Calculated properties

At the rSCAN level, β-Si3N4 (started as P63/m) (remark: doubtful: it includes the strain energy of another functional's geometry) shows a total-energy difference E − E_P31c of -3.41 meV atom⁻¹.